Formula, Space group, Case, Theory, Remark, Result
rocksalt cesium chloride, #225, "neutral native chlorine interstitial (Clᵢ), Cs-rich environment, 32 atoms per supercell", PET-OMat-S (machine-learned potential), -, E_f 3.90 eV
In₃TeSeS, -, 2D form, PBE, -, enthalpy of mixing from the two-dimensional end members In₃Se₂S and In₃Te₂S of the same structure type -2.035 meV atom⁻¹
(112̄0)-oriented magnesium metagermanate ilmenite surface, -, 9.9-Å-thick slab, PBEsol, -, avg. NN distance rNN 1.879 Å; separation of the film's two opposite outermost atomic planes 9.241 Å; minimum interatomic distance 1.789 Å
(100)-oriented BiSbSe₃ surface, #62, 17.4-Å-thick slab, PW91, -, CBM depth below vacuum 4.44 eV
bismuth (Bi), -, "(112̄0) surface slab, ~9 Å thick, outermost Bi replaced by Sn", PBE+SOC, -, density of states N(E) averaged over approximately EF ± 0.2 eV 0.650 states/eV per atom
(112̄0)-oriented SnSi₂ surface, #156, H-capped slab of thickness 6.2 Å, PBEsol, -, theoretical band-gap energy 1.38 eV
ordered Hf₀.₅Zr₀.₅SnSe₄, -, 2D form, PBEsol, -, E_form -0.77 eV/atom
PbMgSSe, R3m, "(11-20) surface, 8.0 Å film", HSE06@PBE, -, ionisation energy 5.49 eV
ordered In₀.₄Ga₀.₄Al₀.₂P, #160, -, PBEsol, -, E_form -0.33 eV/atom
Rb4Pd3Ni3S8, C2, "neutral Ni-on-Pd antisite (site 3 of 3), 36-atom cell, from the pure elements", RPBE, doubtful: it includes the strain energy of another functional's geometry, E_f -0.16 eV
Si₄Ge₃C, #156, -, PBE, -, volume 18.9 Å³ per atom
In₅AlP₆, #1, "neutral missing indium atom (v_In) (site 2 of 5), 24 atoms per supercell", PBEsol, -, average outward displacement of the defect's nearest neighbors -0.194 Å; maximum host-atom displacement 0.311 Å